crystal & symmetry & system & theory & result \\
\hline
monoclinic InAl3P2Sb2 & Cm, #8 & -1% equibiaxial strain in (001) & DFT-PBEsol & computed minimum direct band gap 0.980 eV \\
Zr2MoPd & Fm-3m & - & DFT (LDA) & electronic DOS in a window of about ±0.2 eV centered on the Fermi energy 0.473 states/eV per atom; polycrystalline shear modulus in the Voigt-Reuss-Hill approximation 68.12 GPa; isotropic Young's modulus in the Voigt–Reuss–Hill (VRH) scheme 181.0 GPa; elastic stiffness constant C11 272.3 GPa; elastic stiffness constant C12 127.3 GPa; elastic stiffness constant C44 65.35 GPa \\